{"formula": "HfO₂ (amorphous) contacted on both sides by Ti₃AlC(001)", "case": "Ti atom (bonded to 1 C at 2.12 Å, 4 Al at 2.80 to 3.05 Å and 4 Ti at 2.90 to 2.93 Å; 2.1 Å from the defect's centre; 4.1 Å into the electrode from the electrode's outer plane) at a C vacancy (2.0 Å into the electrode from the electrode's outer plane) in a stack", "xc": "LAK ΔSCF on r2SCAN geometries", "remark": "atoms' shifts narrowly missed their lab check; one small model of the interface; the stack's own moments are left out", "ΔBE (Ti 2p, same atom, with defect minus without) [eV]": -0.27}